{"formula": "bare W(110)", "case": "reaction [C4H10O3P]H* + MoCl5 → [C4H10O3P]MoCl4* + HCl at a full inhibitor layer of butylphosphonic acid (bound by BuPO3H2 → PC4H10O3* + ½ H2; 5.4 per nm²), 1.48 nm² cell, gas at 10 Pa", "xc": "transition-state theory on rev-vdW-DF2//r2SCAN+rVV10", "remark": "not checked against measurements; each molecule is taken to wait as the bound ion; from a constrained structure, not a true saddle; with estimated vibrations", "log10 of the reactive sticking probability at 400 °C": -14.3}
{"formula": "pristine TiN(100)", "case": "reaction [C4H9S]* + Zr(NMe2)4 → NMe2* + [C4H9S]Zr(NMe2)3 (Zr(NMe2)4 = tetrakis(dimethylamido)zirconium) at a full inhibitor layer of butanethiol (bound by BuSH → C4H9S* + ½ H2; 5.6 per nm²), less one molecule per cell,, 1.78 nm² cell, gas at 10 Pa", "xc": "transition-state theory on optB88-vdW//r2SCAN+rVV10", "remark": "not checked against measurements; a higher saddle may lie on the way; from a constrained structure, not a true saddle; the reference layer relaxed to a lower form; with estimated vibrations", "log10 of the reactive sticking probability at 250 °C": -36.2}